Q: What does r2SCAN shifted to the HSE06 gap+SOC give for Li₃Bi₂ScS₆ (space group #12)?
A: The long-wavelength refractive index is 2.95, the high-frequency dielectric constant is 8.69, the index of refraction n for 589 nm light is 3.49, the long-wavelength birefringence is 0.270, the double refraction for 589 nm light is 0.545 and the E_onset (direct absorption, α = 1/μm) is 2.26 eV.

Task: estimate the DFT-r2SCAN result for Ba₂In₄GaGe₃ (space group #115).
Answer: per-atom electron population of the occupied Ba(5p) states 5.9, mean energy of the filled barium 5p states measured from the Fermi level -14.43 eV, per-atom electron population of the occupied In(5s) states 1.2, mean energy of the filled indium 5s states measured from the Fermi level -5.80 eV, per-atom electron population of the occupied In(5p) states 2.0 and mean energy of the filled indium 5p states measured from the Fermi level -3.89 eV

Task: estimate the r2SCAN+rVV10 result for Ba₅AlI₅ (space group #12).
Answer: per-atom electron population of the occupied Ba(5p) states 6.0, mean energy of the filled barium 5p states measured from the Fermi level -14.76 eV, per-atom electron population of the occupied Al(3p) states 3.9, mean energy of the filled aluminum 3p states measured from the Fermi level -0.34 eV, per-atom electron population of the occupied I(5p) states 5.7 and mean energy of the filled iodine 5p states measured from the Fermi level -4.88 eV

Q: What does DFT-HSE06 give for RbIn₂UBr₆ (space group #146)?
A: The computed VBM–CBM gap is 2.91 eV.